DFT results

[transition-state theory on HSE06-D3(BJ)//r²SCAN+rVV10] a-HfO2 with an OH site density of 6.7 sites/nm², reaction [C2H4S2]H* + Hf(NMe2)4 → [C2H4S2]Hf(NMe2)3* + HNMe2 (Hf(NMe2)4 = tetrakis(dimethylamido)hafnium) at a full inhibitor layer of 1,2-ethanedithiol (bound by ethanedithiol + OH* → C2H5S2* + H2O; 3.3 per nm²), supercell area 1.19 nm², p_gas = 10 Pa (remark: not checked against measurements; one patch of a glass that a learned potential made; with estimated vibrations): log10 of the site-normalised net rate (s⁻¹) at 150 °C, parallel reactions not considered = 3.1, log10 of the site-normalised net rate (s⁻¹) at 250 °C, parallel reactions not considered = 1.9, log10 of the site-normalised net rate (s⁻¹) at 350 °C, parallel reactions not considered = 1.0